{"compound": "AlNi", "space_group": "C2/m", "method": "PBE", "average distance from Al to its 12 nearest neighbors [Å]": 2.607, "average distance from Ni to its 12 nearest neighbors [Å]": 2.602}
{"compound": "ordered NbAl2.5Ga0.5", "space_group": "C222", "method": "PBE", "average distance from Al to its 12 nearest neighbors [Å]": 2.833}